Simulation summary

Compound; Case; Theory; Remark; ¹⁷O NMR quadrupolar coupling parameter C_Q [MHz]
amorphous InGaZnO4 of low density (4.75 g/cm³); "O atom (bonded to 1 In, 1 Ga and 1 Zn; to 2 In, 1 Ga and 1 Zn without the defect; 2.39 Å from the defect) at an O vacancy (charge +2; the missing O was bonded to 1 In, 1 Ga and 2 Zn; nearest metals Zn at 2.0 Å, Ga at 2.1 Å, Zn at 2.1 Å, In at 2.9 Å and Zn at 3.1 Å)"; LAK on r2SCAN geometries; "such values missed their lab check; a learned potential made the glass"; 5.08